Simulation summary

pristine Cu(111), reaction HfCl4 → HfCl3* + Cl* at a full inhibitor layer of butyltrihydroxysilane (bound by Si(nBu)(OH)3 → SiC4H11O3* + ½ H2; 5.4 per nm²), surface cell area 1.48 nm², p = 10 Pa by transition-state theory on r2SCAN+rVV10 (remark: not checked against measurements; from a constrained structure, not a true saddle; includes a rearrangement of the surface; other bonds change too; the product can fall back, so it assumes a further step that takes 1 s; the reference layer relaxed to a lower form; the top may be a constrained point on the way into the layer; with estimated vibrations) → log10 of the net rate per site in s⁻¹, ignoring competing reactions (150 °C) -15.4, log10 of the net rate per site in s⁻¹, ignoring competing reactions (250 °C) -14.8, log10 of the net rate per site in s⁻¹, ignoring competing reactions (350 °C) -14.4
a-MoO$_3$ with 4.1 OH/nm² (Mo native oxide model), reaction O-[C3H9Si]* + MoCl5 → O-MoCl4* + [C3H9Si]Cl at a full inhibitor layer of (dimethylamino)trimethylsilane (bound by SiMe3(NMe2) + H* → SiC3H9* + C2H7N; 2.7 per nm²), less one molecule per cell,, surface cell area 1.46 nm², p = 10 Pa by transition-state theory on HSE06-D3(BJ)//r2SCAN+rVV10 (remark: not checked against measurements; a product has no bond to the surface, and might desorb; a surface atom is drawn up, over an unknown barrier; its electronic state is in doubt; may be too low, as electrons probably enter the slab's coarsely sampled conduction band; one patch of a glass that a learned potential made; other bonds change too; with estimated vibrations) → log10 of the net rate per site in s⁻¹, ignoring competing reactions (250 °C) -18.5, log10 of the net rate per site in s⁻¹, ignoring competing reactions (400 °C) -14.5, log10 of the net rate per site in s⁻¹, ignoring competing reactions (550 °C) -11.9
bare WC(0001) with an outermost W layer, reaction Hf(NEtMe)4 → Hf(NEtMe)3* + NEtMe* (Hf(NEtMe)4 = tetrakis(ethylmethylamido)hafnium), surface cell area 0.88 nm², p = 10 Pa by transition-state theory on r2SCAN+rVV10 (remark: this method missed its lab check on sticking probabilities; a lower, reacted state exists; crowded by its periodic images; the product can fall back, so it assumes a further step that takes 1 s; with estimated vibrations) → log10 of the net rate per site in s⁻¹, ignoring competing reactions (150 °C) -8.0, log10 of the net rate per site in s⁻¹, ignoring competing reactions (250 °C) -6.7, log10 of the net rate per site in s⁻¹, ignoring competing reactions (350 °C) -5.8, log10 of the net rate per site in s⁻¹, ignoring competing reactions (450 °C) -5.1
(110) face of tungsten with a half monolayer of atomic oxygen adsorbed in threefold hollow positions (2×1 periodicity), reaction Hf(NMe2)4 → C8H23HfN4* + H* (by C-H scission, on the surface's metal atoms; Hf(NMe2)4 = tetrakis(dimethylamido)hafnium) at a full inhibitor layer of butanethiol (bound by BuSH → C4H9S* + ½ H2; 5.3 per nm²), less one molecule per cell,, surface cell area 1.70 nm², p = 10 Pa by transition-state theory on rev-vdW-DF2//r2SCAN+rVV10 (remark: not checked against measurements; a product has no bond to the surface, and might desorb; assumes that the H is carried off; the reference layer relaxed to a lower form; with estimated vibrations) → log10 of the net rate per site in s⁻¹, ignoring competing reactions (150 °C) -27.4, log10 of the net rate per site in s⁻¹, ignoring competing reactions (250 °C) -23.5, log10 of the net rate per site in s⁻¹, ignoring competing reactions (350 °C) -20.9
amorphous SiO$_2$ with 4.1 OH/nm², reaction O-H* + Y(MeCp)3 → O-Y(MeCp)2* + MeCpH (Y(MeCp)3 = tris(methylcyclopentadienyl)yttrium), surface cell area 1.45 nm², p = 10 Pa by transition-state theory on HSE06-D3(BJ)//r2SCAN+rVV10 (remark: r2SCAN+rVV10 missed its lab check on sticking probabilities; one patch of a glass that a learned potential made; the slab has a lower form) → log10 of the net rate per site in s⁻¹, ignoring competing reactions (150 °C) 4.2, log10 of the net rate per site in s⁻¹, ignoring competing reactions (250 °C) 4.1, log10 of the net rate per site in s⁻¹, ignoring competing reactions (350 °C) 3.9, log10 of the net rate per site in s⁻¹, ignoring competing reactions (450 °C) 3.4
pristine Ru(0001), reaction [C8H18O3P]H* + HfCp(NMe2)3 → [C8H18O3P]Hf(C5H5)(NMe2)2* + HNMe2 (HfCp(NMe2)3 = (cyclopentadienyl)tris(dimethylamido)hafnium) at a full inhibitor layer of octylphosphonic acid (bound by OctPO3H2 → PC8H18O3* + ½ H2; 5.7 per nm²), surface cell area 1.57 nm², p = 10 Pa by transition-state theory on optB88-vdW//r2SCAN+rVV10 (remark: not checked against measurements; a lower path may exist; a structure isn't fully relaxed; an inhibitor lifts off the surface, over an unknown barrier; from a constrained structure, not a true saddle; the final products' energy is unknown; with estimated vibrations) → log10 of the net rate per site in s⁻¹, ignoring competing reactions (150 °C) -136.8, log10 of the net rate per site in s⁻¹, ignoring competing reactions (250 °C) -112.0, log10 of the net rate per site in s⁻¹, ignoring competing reactions (350 °C) -95.1
amorphous Al2O3 with 7.2 OH per nm², reaction GaCl3 → GaCl2* + Cl* at a full inhibitor layer of aniline (bound by aniline + OH* → C6H6N* + H2O; 4.5 per nm²), 1.11 nm² cell, gas at 10 Pa by transition-state theory on rev-vdW-DF2//r2SCAN+rVV10 (remark: not checked against measurements; in the adsorbed product the ligand only bridges to the surface; one patch of a glass that a learned potential made; the product can fall back, so it assumes a further step that takes 1 s; the slab has a lower form; with estimated vibrations) → log10 of the net rate per site in s⁻¹, ignoring competing reactions (150 °C) -17.9, log10 of the net rate per site in s⁻¹, ignoring competing reactions (250 °C) -17.1, log10 of the net rate per site in s⁻¹, ignoring competing reactions (350 °C) -16.5
amorphous HfO2 with 6.7 OH per nm², reaction O-H* + Hf(MeCp)2Me2 → O-Hf(MeCp)2Me* + CH4 (Hf(MeCp)2Me2 = dimethylbis(methylcyclopentadienyl)hafnium) at a full inhibitor layer of acetylacetone (enol) (bound by Hacac + OH* → C5H7O2* + H2O; 3.3 per nm²), 1.19 nm² cell, gas at 10 Pa by transition-state theory on rev-vdW-DF2//r2SCAN+rVV10 (remark: not checked against measurements; from a constrained structure, not a true saddle; one patch of a glass that a learned potential made; the final products' energy is unknown; with estimated vibrations) → log10 of the net rate per site in s⁻¹, ignoring competing reactions (150 °C) -40.6, log10 of the net rate per site in s⁻¹, ignoring competing reactions (250 °C) -33.4, log10 of the net rate per site in s⁻¹, ignoring competing reactions (350 °C) -28.6
non-crystalline Si$_3$N$_4$ with 4.3 surface NH$_2$ and 4.3 surface NH per square nanometer, reaction N-H* + MoCp2H2 → N-MoH2(C5H5)* + CpH (MoCp2H2 = bis(cyclopentadienyl)dihydridomolybdenum) at a full inhibitor layer of acetic acid (bound by AcOH + NH2* → C2H3O2* + NH3; 4.3 per nm²), less one molecule per cell,, surface cell area 1.16 nm², p = 10 Pa by transition-state theory on ωB97M-V//r2SCAN+rVV10 (remark: not checked against measurements; its edge-sharing tetrahedra may be unusually reactive; one patch of a glass that a learned potential made; the slab has a lower form; with estimated vibrations) → log10 of the net rate per site in s⁻¹, ignoring competing reactions (150 °C) -36.5, log10 of the net rate per site in s⁻¹, ignoring competing reactions (250 °C) -29.9, log10 of the net rate per site in s⁻¹, ignoring competing reactions (350 °C) -25.3
TiN(111), with a full layer of O in the places of the next N, and H on one O in three, carrying the product of O-H* + Ru(tmm)(CO)3 → O-Ru(CO)3(tmm·H)*, reaction Ru(CO)3(tmm·H)* + H2 → RuH(CO)3(tmm·H)* + H* (with that H on an atom that held the fragment), surface cell area 0.93 nm², p = 10 Pa by transition-state theory on rev-vdW-DF2//r2SCAN+rVV10 (remark: not checked against measurements; a by-product's leaving isn't counted; a product has no bond to the surface, and might desorb; from a constrained structure, not a true saddle; other bonds change too; the precursor's own reaction is doubtful; the product can fall back, so it assumes a further step that takes 1 s; the reference surface relaxed to a lower form; with estimated vibrations) → log10 of the net rate per site in s⁻¹, ignoring competing reactions (150 °C) -6.9, log10 of the net rate per site in s⁻¹, ignoring competing reactions (250 °C) -7.6, log10 of the net rate per site in s⁻¹, ignoring competing reactions (350 °C) -8.0, log10 of the net rate per site in s⁻¹, ignoring competing reactions (450 °C) -8.4
Si$_{0.5}$Ge$_{0.5}$(100) surface with each dimer's Si bearing OH and its Ge bearing H, on alternate sides of the dimer row, reaction Mo(CO)6 → Mo(CO)5* + CO, surface cell area 1.22 nm², p = 10 Pa by transition-state theory on r2SCAN+rVV10 (remark: this method missed its lab check on sticking probabilities; one random arrangement of the alloy) → log10 of the net rate per site in s⁻¹, ignoring competing reactions (150 °C) -9.2, log10 of the net rate per site in s⁻¹, ignoring competing reactions (250 °C) -7.5, log10 of the net rate per site in s⁻¹, ignoring competing reactions (350 °C) -6.4, log10 of the net rate per site in s⁻¹, ignoring competing reactions (450 °C) -5.5
pristine Mo(110), reaction Mo(CO)6 → Mo(CO)5* + CO* at a full inhibitor layer of iodoethane (bound by EtI → C2H5* + I*; 2.6 per nm²), less one molecule per cell,, surface cell area 1.54 nm², p = 10 Pa by transition-state theory on rev-vdW-DF2//r2SCAN+rVV10 (remark: not checked against measurements; from a constrained structure, not a true saddle; other bonds change too; the inhibitors move aside, over an unknown barrier; the rate leaves out the wait in a deeper state, so may be far too fast; the top is only an upper limit; the top may be a constrained point on the way into the layer; with estimated vibrations) → log10 of the net rate per site in s⁻¹, ignoring competing reactions (150 °C) 4.2, log10 of the net rate per site in s⁻¹, ignoring competing reactions (250 °C) 4.2, log10 of the net rate per site in s⁻¹, ignoring competing reactions (350 °C) 4.1
Si(100)-(2×1) with two H per dimer, one on each dimer atom, reaction Si-H* + Mo(NtBu)2(NMe2)2 → Si-Mo(NtBu)2(NMe2)* + HNMe2 (Mo(NtBu)2(NMe2)2 = bis(tert-butylimido)bis(dimethylamido)molybdenum), surface cell area 2.36 nm², p = 10 Pa by transition-state theory on rev-vdW-DF2//r2SCAN+rVV10 (remark: this method missed its lab check on sticking probabilities; a higher saddle may lie on the way) → log10 of the net rate per site in s⁻¹, ignoring competing reactions (150 °C) -1.7, log10 of the net rate per site in s⁻¹, ignoring competing reactions (250 °C) -1.8, log10 of the net rate per site in s⁻¹, ignoring competing reactions (350 °C) -1.9, log10 of the net rate per site in s⁻¹, ignoring competing reactions (450 °C) -1.9
distorted bare cubic TaN(100) surface, reaction HfCl4 → HfCl3* + Cl* at a full inhibitor layer of (dimethylamino)trimethylsilane (bound by SiMe3(NMe2) → SiC5H14N* + ½ H2; 1.9 per nm²), less one molecule per cell,, surface cell area 1.54 nm², p = 10 Pa by transition-state theory on r2SCAN+rVV10 (remark: not checked against measurements; its electronic state is in doubt; the ideal slab's distortion is peculiar to this cell; the product can fall back, so it assumes a further step that takes 1 s; with estimated vibrations) → log10 of the net rate per site in s⁻¹, ignoring competing reactions (150 °C) -0.7, log10 of the net rate per site in s⁻¹, ignoring competing reactions (250 °C) -0.5, log10 of the net rate per site in s⁻¹, ignoring competing reactions (350 °C) -0.5
amorphous WO$_3$, OH coverage 4.1 nm⁻² (native WOx model), reaction O-[C6H11]* + Ru(EtCp)2 → O-Ru(EtCp)* + [C6H11]EtCp (Ru(EtCp)2 = bis(ethylcyclopentadienyl)ruthenium) at a full inhibitor layer of 3-hexyne (bound by hexyne + H* → C6H11*; 2.7 per nm²), less one molecule per cell,, surface cell area 1.46 nm², p = 10 Pa by transition-state theory on optB88-vdW//r2SCAN+rVV10 (remark: not checked against measurements; from a constrained structure, not a true saddle; one patch of a glass that a learned potential made; the final products' energy is unknown; with estimated vibrations) → log10 of the net rate per site in s⁻¹, ignoring competing reactions (150 °C) -48.7, log10 of the net rate per site in s⁻¹, ignoring competing reactions (250 °C) -39.5, log10 of the net rate per site in s⁻¹, ignoring competing reactions (350 °C) -33.4
pristine Rh(111), reaction [C4H9S]* + MoCl5 → Cl* + [C4H9S]MoCl4 at a full inhibitor layer of butanethiol (bound by BuSH → C4H9S* + ½ H2; 7.0 per nm²), surface cell area 0.99 nm², p = 10 Pa by transition-state theory on rev-vdW-DF2//r2SCAN+rVV10 (remark: not checked against measurements; a surface atom is drawn up, over an unknown barrier; an inhibitor lifts off the surface, over an unknown barrier; from a constrained structure, not a true saddle; its electronic state is in doubt; r2SCAN+rVV10's magnetism here may be an artefact; the adsorbed precursor is ionized, so this holds only at about one per cell; the final products' energy is unknown; with estimated vibrations) → log10 of the net rate per site in s⁻¹, ignoring competing reactions (250 °C) -31.6, log10 of the net rate per site in s⁻¹, ignoring competing reactions (400 °C) -24.9, log10 of the net rate per site in s⁻¹, ignoring competing reactions (550 °C) -20.6
Ru(0001) surface covered by disordered RuO$_2$ with 3.8 OH/nm² (Ru native-oxide model), reaction RuCp2 → Ru(C5H5)* + C5H5* (RuCp2 = bis(cyclopentadienyl)ruthenium), surface cell area 1.57 nm², p = 10 Pa by transition-state theory on rev-vdW-DF2//r2SCAN+rVV10 (remark: this method missed its lab check on sticking probabilities; a lower path may exist; a structure isn't fully relaxed; its electronic state is in doubt; one patch of a glass that a learned potential made; the product can fall back, so it assumes a further step that takes 1 s; the saddle may be that of another motion) → log10 of the net rate per site in s⁻¹, ignoring competing reactions (150 °C) -10.9, log10 of the net rate per site in s⁻¹, ignoring competing reactions (250 °C) -11.5, log10 of the net rate per site in s⁻¹, ignoring competing reactions (350 °C) -11.9, log10 of the net rate per site in s⁻¹, ignoring competing reactions (450 °C) -12.1
Ge(100)-(2×1), with one H on each dimer atom, reaction Ge-H* + Hf(NMe2)4 → Ge-Hf(NMe2)3* + HNMe2 (Hf(NMe2)4 = tetrakis(dimethylamido)hafnium), 1.28 nm² cell, gas at 10 Pa by transition-state theory on ωB97M-V//r2SCAN+rVV10 (remark: r2SCAN+rVV10 missed its lab check on sticking probabilities) → log10 of the net rate per site in s⁻¹, ignoring competing reactions (150 °C) -0.2, log10 of the net rate per site in s⁻¹, ignoring competing reactions (250 °C) -0.6, log10 of the net rate per site in s⁻¹, ignoring competing reactions (350 °C) -0.9, log10 of the net rate per site in s⁻¹, ignoring competing reactions (450 °C) -1.1